First-principles data

compound  symmetry  system  functional  remark  substitution energy E_sub [eV]
δ-WN  -  Mg dopant on a W site (MgW), substituted fraction x = 1/18  SCAN  doubtful: it includes the strain energy of another functional's geometry  -3.58
tetragonal Ga4AlAs5  No. 82  Sn dopant on an Al site (SnAl), substituted fraction x = 1/4  optB88-vdW  doubtful: it includes the strain energy of another functional's geometry  1.42
hexagonal Ga2S3  -  Ge dopant on a S site (GeS) (site 3 of 3), substituted fraction x = 1/18  mBEEF  doubtful: it includes the strain energy of another functional's geometry  2.33
hexagonal Ta4ZnGaC2  No. 187  Sn dopant on a Ga site (SnGa), substituted fraction x = 1/4  HSE06  doubtful  0.82
tetragonal FeAl2  No. 123  Ru dopant on a Fe site (RuFe), substituted fraction x = 1/8  LDA  doubtful: it includes the strain energy of another functional's geometry  -0.20
orthorhombic CdZnSeTe  No. 24  Bi dopant on a Se site (BiSe) (site 2 of 2), substituted fraction x = 1/8  mBEEF  doubtful: it includes the strain energy of another functional's geometry  2.20
Fe6GaSi  P4/mmm  In substituting for Ga, 1 in 4  MACE-MPA-0 (machine-learned potential)  -  1.41
WMo9Ge4Si2  P1  Sn substituting for Si (next to 10 Mo), 1 in 4  SevenNet-l3i5 (machine-learned potential)  -  1.75
tetragonal SrCa2Ga2  No. 139  Ba dopant on a Sr site (BaSr), substituted fraction x = 1/5  SOGGA  doubtful: it includes the strain energy of another functional's geometry  -0.02
Mn2CoB2  Cmmm  Pd substituting for Co, 1 in 6  optPBE-vdW  doubtful: it includes the strain energy of another functional's geometry  0.56
rhombohedral BaMg2Au  No. 160  Pd dopant on an Au site (PdAu), substituted fraction x = 1/8  r²SCAN  -  0.18
Sc4Ge2N  I4/mmm  S substituting for N, 1 in 5  SevenNet-0 (machine-learned potential)  -  1.19
Mo6IrPt  Pm-3  Fe substituting for Ir, 1 in 4  PBEsol  -  0.51
rhombohedral Li7TaO6  No. 146  Zn dopant on a Li site (ZnLi) (site 2 of 3), substituted fraction x = 1/14  r²SCAN+D3(BJ)-ATM  doubtful: it includes the strain energy of another functional's geometry  4.13
tetragonal Rh4Cu5  No. 139  Ni dopant on a Cu site (NiCu) (next to 4 Cu and 8 Rh), substituted fraction x = 1/15  PBEsol  -  -0.02
hexagonal VS  No. 187  Ti dopant on a vanadium site (Ti_V), substituted fraction x = 1/18  MACE-MPA-0 (machine-learned potential)  -  -1.14
Sc4SiTe3  P2/c  Se substituting for Te (site 1 of 3), 1 in 12  TM  doubtful: it includes the strain energy of another functional's geometry  -0.93
triclinic Ti2NbMoSe8  No. 1  Bi dopant on a Se site (BiSe) (site 1 of 4), substituted fraction x = 1/32  HSE06+D3(BJ)  doubtful: it includes the strain energy of another functional's geometry  2.36
tetragonal V5MnSi2  No. 115  As dopant on a Si site (As_Si), substituted fraction x = 1/8  PBEsol  -  0.14
In5AlP2As4  P3m1  C substituting for P (next to 3 Al and 1 In), 1 in 8  r²SCAN+D3(BJ)  -  3.59
tetragonal Ca4MgGa3  No. 123  Al dopant on a Ga site (AlGa) (site 1 of 3), substituted fraction x = 1/12  HSE06  -  0.47
Chevrel phase Mo6CdS8  -  O dopant on a S site (OS) (next to 1 Cd and 3 Mo), substituted fraction x = 1/16  r²SCAN  -  -0.88
trigonal Zr2Ti3NbN6  No. 156  Sn dopant on a Zr site (SnZr) (site 1 of 2), substituted fraction x = 1/8  r²SCAN  -  6.48
monoclinic H2MnPO5  No. 15  N dopant on an O site (NO) (next to 1 P), substituted fraction x = 1/20  HSE06  not the ground state  5.43
α-AgGaO2  No. 166  Sb dopant on a Ga site (SbGa), substituted fraction x = 1/7  SG4  -  2.75
chalcopyrite CdSnAs2  I-42d  Mo substituting for Cd, 1 in 8  AM05  doubtful: it includes the strain energy of another functional's geometry  2.12
tetragonal Au3CuIn2  No. 99  Ga dopant on an In site (GaIn) (next to 6 Au and 4 Cu), substituted fraction x = 1/8  PBEsol  -  -0.06
tetragonal Ti2In5  No. 127  Ag dopant on an In site (AgIn) (site 1 of 2), substituted fraction x = 1/20  LDA  doubtful: it includes the strain energy of another functional's geometry  0.56
orthorhombic Pb2SeTe  No. 25  Bi dopant on a Se site (BiSe), substituted fraction x = 1/8  MACE-MPA-0 (machine-learned potential)  -  1.47
orthorhombic Pt5Cu2Ga  No. 55  Pd dopant on a Cu site (PdCu), substituted fraction x = 1/8  r²SCAN  -  0.31
orthorhombic ScCuHfS4  No. 74  P dopant on a S site (PS) (next to 1 Cu, 1 Hf and 2 Sc), substituted fraction x = 1/16  HSE06  doubtful: it includes the strain energy of another functional's geometry  3.03
Cu2Al2S3Se  C2  Mn substituting for Cu, 1 in 8  MACE-MPA-0+D3(BJ) (machine-learned potential)  -  -0.04